Simulation summary

With DFT-PBEsol, we obtain for Ta randomly substituted for Ti in titanium mononitride (Fm3̄m, no. 225) (2.9 per 100 lattice sites, or 6% of the Ti sites) a closest Ta···Ta contact of 3.01 Å, a d_min(Ta–Ti) of 2.98 Å, a d_min(Ta–N) of 2.11 Å, a closest Ti···Ti contact of 2.94 Å, a d_min(Ti–N) of 2.07 Å and a closest N···N contact of 2.95 Å.